Formula & Case & Method & Remark & Result \\
\hline
amorphous SiO$_{2}$ terminated with free OH groups at 1.4 per nm² & etch step (*O)3SiF + HF(g) + NH3(g) → (*O)2SiF2 + *OH + NH3(g) (HF breaking the Si-O back bond, with NH3 as the proton's relay), fourfold-coordinated Si, initially 1.58 Å from F and 1.63/1.63/1.65 Å from its O neighbors, 1.65 Å bond dissociates, 1.45 nm² simulation cell & HSE06-D3(BJ)//r²SCAN+rVV10 with a ωB97M-V cluster correction & r2SCAN+rVV10 missed its lab check on barriers; a barrierless path may exist; a higher saddle may lie on the way; one patch of a glass that a learned potential made; one site of one small amorphous model; the saddle covers only a later part of the step; the surface is metastable, as it has a lower form & energy barrier measured from the path's initial state 0.14 eV; transition-state energy relative to the separated reactants -1.27 eV; overall energy barrier (largest increase from any state to a subsequent one, including desorption) 0.55 eV \\
β-Si3N4(0001) with 6.0 NH2 and 6.0 NH per nm² & etch step (*N)2(*NH)SiF + HF(g) + MeOH(g) → (*N)2SiF2···*NH2 + CH3OH(g) (HF adding across the Si-N back bond (to *NH), with MeOH as the proton's relay), 1.50 nm² cell & HSE06-D3(BJ)//r²SCAN+rVV10 with a CCSD(T) cluster correction & r2SCAN+rVV10 missed its lab check on barriers; a higher saddle may lie on the way & E$_{a}$ (from the adsorbed state) 1.63 eV; transition-state energy relative to the separated reactants 0.21 eV; backward barrier from the surface-bound products 0.55 eV; overall energy barrier (largest increase from any state to a subsequent one, including desorption) 1.69 eV \\